First-principles data

ωB97M-V/SMD//B3LYP-D4 with no outer waters gives [Si(C4H3O5)(OH)3]2- (solvent: water) (tetrahedral, singlet, ligand bound by 1 alcohol O; ligand, in any protonation state: L-malate) a Wiberg bond order from Si to the ligand's alcohol O of 0.72, a smallest Si–O(hydroxide) Wiberg bond index (WBI) of 0.72 and a maximum Si–OH Wiberg bond index of 0.76.